According to r²SCAN, InCu3 (P63/mmc, #194) has a shortest Cu–Cu distance of 2.55 Å and a minimum Cu–In interatomic distance of 2.73 Å.
At the r²SCAN level, La2In3Si2 (C2/m) shows a shortest Si–Si distance of 2.34 Å, a minimum In–Si interatomic distance of 2.89 Å and a minimum La–Si interatomic distance of 3.14 Å.
According to r²SCAN, PdBr3F (C2/m, #12) has a minimum Pd–F interatomic distance of 1.93 Å and a minimum Pd–Br interatomic distance of 2.44 Å.
According to r2SCAN+U, NiMoO4·H2O (C2/c) has a minimum O–H interatomic distance of 0.99 Å, a minimum Mo–O interatomic distance of 1.76 Å and a minimum Ni–O interatomic distance of 1.99 Å.
At the r2SCAN+rVV10 level, In2CdBr4 (Pbam, #55) shows a minimum Cd–Br interatomic distance of 2.73 Å and a minimum In–Br interatomic distance of 3.17 Å.
According to r2SCAN+rVV10, Sn2SrS4 (Pnma, #62) has a minimum Sn–S interatomic distance of 2.38 Å and a minimum Sr–S interatomic distance of 2.93 Å.
According to r²SCAN, Mg2AgGe (P4/mmm) has a minimum Mg–Ag interatomic distance of 2.88 Å and a minimum Mg–Ge interatomic distance of 2.89 Å.
According to r²SCAN, Na2B2Se7 (C2/c, #15) has a minimum B–Se interatomic distance of 2.04 Å and a minimum Na–Se interatomic distance of 3.04 Å.
At the r²SCAN level, IrBi2AgO8 (Cmmm, #65) shows a minimum Ir–O interatomic distance of 1.92 Å, a minimum Ag–O interatomic distance of 2.03 Å and a minimum Bi–O interatomic distance of 2.19 Å.
According to r2SCAN+rVV10, C17H18O3S (P-1, #2) has a minimum H–O interatomic distance of 0.98 Å, a minimum C–H interatomic distance of 1.08 Å, a minimum C–O interatomic distance of 1.36 Å, a shortest C–C distance of 1.38 Å and a minimum O–S interatomic distance of 1.51 Å.
According to r2SCAN+rVV10, Sr2Bi2Te5 (P-3m1) has a minimum Bi–Te interatomic distance of 3.08 Å and a minimum Sr–Te interatomic distance of 3.29 Å.
According to r²SCAN, Ba(BF4)2 (R-3m) has a minimum B–F interatomic distance of 1.38 Å and a minimum Ba–F interatomic distance of 2.72 Å.
At the r²SCAN level, Zn2Cu2Ca3Sb4 (P-3m1, #164) shows a minimum Cu–Sb interatomic distance of 2.56 Å, a minimum Zn–Sb interatomic distance of 2.68 Å and a minimum Ca–Sb interatomic distance of 3.21 Å.
According to r2SCAN+rVV10, H3BO3 (P32, #145) has a minimum H–O interatomic distance of 0.99 Å and a minimum B–O interatomic distance of 1.37 Å.
According to r²SCAN, RhYSi (Pnma, #62) has a minimum Rh–Si interatomic distance of 2.46 Å and a minimum Y–Si interatomic distance of 2.96 Å.
At the r²SCAN level, FeCr2C2 (Cmcm, #63) shows a minimum Fe–C interatomic distance of 1.95 Å and a minimum Cr–C interatomic distance of 1.96 Å.
According to r2SCAN+rVV10, Ho2SmTl3S6 (C2/m, #12) has a minimum Ho–S interatomic distance of 2.73 Å, a minimum Sm–S interatomic distance of 2.79 Å and a minimum Tl–S interatomic distance of 3.18 Å.
According to r²SCAN, Zn3MnSe4 (P-43m) has a minimum Zn–Se interatomic distance of 2.50 Å and a minimum Mn–Se interatomic distance of 2.54 Å.
At the r²SCAN level, Zr6CoSb2 (P-62m) shows a minimum Zr–Co interatomic distance of 2.60 Å and a minimum Zr–Sb interatomic distance of 2.99 Å.
According to r²SCAN, Fe5Ir (Cmmm) has a shortest Fe–Fe distance of 2.49 Å and a minimum Fe–Ir interatomic distance of 2.53 Å.
At the r²SCAN level, TbNiGe (Pnma) shows a minimum Ni–Ge interatomic distance of 2.44 Å and a minimum Tb–Ni interatomic distance of 2.90 Å.
At the r²SCAN level, ZrPd8Ga2 (C2/m) shows a minimum Pd–Ga interatomic distance of 2.48 Å and a minimum Zr–Pd interatomic distance of 2.68 Å.
At the r²SCAN level, LaIrZn (Pnma) shows a minimum Ir–Zn interatomic distance of 2.62 Å and a minimum La–Ir interatomic distance of 2.89 Å.
At the r²SCAN level, Ga3Pd2RuSc3 (P-62m, #189) shows a minimum Ru–Ga interatomic distance of 2.61 Å, a minimum Pd–Ga interatomic distance of 2.68 Å and a minimum Sc–Pd interatomic distance of 2.80 Å.